First-principles data

| crystal | case | method | remark | result |
|---|---|---|---|---|
| amorphous In-Zn oxide (In:Zn = 5:1) | In atom (bonded to 6 O; 3.80 Å from the defect) at interstitial H (charge -1; as a hydroxyl; nearest metals Zn at 2.4 Å, Zn at 2.4 Å, Zn at 2.5 Å, In at 2.5 Å and In at 3.1 Å) | LAK on r2SCAN geometries | such values missed their lab check, which had only other elements; a learned potential made the glass; metals trap two of the electrons, and in HSE06 such forms are almost never as stable as charge +1; includes a lasting rearrangement of the glass | ¹¹⁵In nuclear quadrupole coupling constant (C_Q) -130 MHz |
| amorphous In-Ga-O with In:Ga = 1:2 | In atom (bonded to 5 O; 3.91 Å from the defect) at an O vacancy holding one H (charge +1; as H on metal; the missing O was bonded to 1 In and 2 Ga; nearest metals Ga at 1.7 Å, In at 2.0 Å, Ga at 2.6 Å, Ga at 3.3 Å and In at 3.4 Å) | r²SCAN | such values missed their lab check, which had only other elements; a learned potential made the glass | ¹¹⁵In nuclear quadrupole coupling constant (C_Q) -111 MHz; quadrupole asymmetry parameter η 0.81 |
| amorphous In-Ga oxide (In:Ga = 1:1) | In atom (bonded to 5 O; 3.07 Å from the defect) (the higher in coupling of 2 such) at interstitial H (charge -1; as H on metal; nearest metals Ga at 1.7 Å, Ga at 2.0 Å, In at 3.1 Å, In at 3.1 Å and In at 3.3 Å) | LAK on r2SCAN geometries | such values missed their lab check, which had only other elements; a learned potential made the glass; usually not the lowest form at this charge | ¹¹⁵In nuclear quadrupole coupling constant (C_Q) 180 MHz |
| amorphous In-Ga-O with In:Ga = 2:1 | In atom (bonded to 6 O; 3.86 Å from the defect) at an O vacancy holding one H (charge -1; as H on metal; the missing O was bonded to 1 In and 2 Ga; nearest metals Ga at 1.8 Å, Ga at 2.0 Å, In at 2.4 Å, Ga at 2.8 Å and In at 3.1 Å) | HSE06 on r2SCAN geometries | such values missed their lab check, which had only other elements; a learned potential made the glass; it may ionize in a larger cell; metals trap two of the electrons, and in HSE06 such forms are almost never as stable as charge +1 | ¹¹⁵In nuclear quadrupole coupling constant (C_Q) 180 MHz |
| amorphous multicomponent oxide with In, Ga and Zn cations in a mole ratio of 4:1:1 | In atom (bonded to 5 O; 3.27 Å from the defect) at an O vacancy holding one H (charge +1; as H on metal; the missing O was bonded to 2 In and 1 Ga; nearest metals Ga at 1.7 Å, In at 2.4 Å, In at 2.6 Å, In at 3.3 Å and In at 3.6 Å) | LAK on r2SCAN geometries | such values missed their lab check, which had only other elements; a learned potential made the glass | ¹¹⁵In nuclear quadrupole coupling constant (C_Q) -186 MHz |
| amorphous multicomponent oxide with In, Ga and Zn cations in a mole ratio of 3:1:1 | In atom (bonded to 6 O; 3.92 Å from the defect) at an O vacancy with one H 4.0 Å away (charge -1; as H on metal; the missing O was bonded to 2 In and 2 Zn; the metals nearest to the vacant site are Ga at 1.6 Å, In at 1.6 Å, Zn at 2.1 Å, Ga at 3.2 Å and Zn at 3.4 Å) | HSE06 on r2SCAN geometries | such values missed their lab check, which had only other elements; a learned potential made the glass; it may ionize in a larger cell; metals trap two of the electrons, and in HSE06 such forms are almost never as stable as charge +1 | ¹¹⁵In nuclear quadrupole coupling constant (C_Q) 164 MHz |
| amorphous In-Ga-Zn oxide (In:Ga:Zn = 2:3:1) | In atom (bonded to 6 O; 3.90 Å from the defect) at interstitial H (charge -1; as H on metal; nearest metals In at 1.8 Å, Ga at 1.9 Å, In at 2.5 Å, Zn at 2.6 Å and In at 3.2 Å) | LAK on r2SCAN geometries | such values missed their lab check, which had only other elements; a learned potential made the glass; usually not the lowest form at this charge | ¹¹⁵In nuclear quadrupole coupling constant (C_Q) 192 MHz |
| non-crystalline In₂O₃ | In atom (neighbours O at 2.08, 2.17, 2.17 and 2.34 Å; H at 1.76 Å; nearest metal In at 2.99 Å; 1.76 Å from the defect) at an O vacancy with one H 2.1 Å away (charge -1; as H on metal; the missing O was bonded to 3 In; the metals nearest to the vacant site are In at 1.6 Å, In at 1.8 Å, In at 2.1 Å, In at 3.6 Å and In at 3.8 Å) | r²SCAN | such values missed their lab check, which had only other elements; a learned potential made the glass; it may ionize in a larger cell; metals trap two of the electrons, and in HSE06 such forms are almost never as stable as charge +1 | ¹¹⁵In nuclear quadrupole coupling constant (C_Q) -424 MHz; quadrupole asymmetry parameter η 0.53 |